With r2SCAN+rVV10, we obtain for the ligand transfer O* + CF4 → O-CF3* + F*, which hands F to a top In atom (originally bonded to 5 O) on clean In₂O₃(111), bixbyite (D5_3) structure (1.78 nm² slab cell) a F-In separation at the saddle point (bond formed in the reaction) of 2.15 Å, a C-O separation at the saddle point (bond formed in the reaction) of 2.06 Å, a r(C-F) at the TS, bond broken of 1.86 Å and a lower bound on the imaginary frequency of the transition state of 343 cm-1.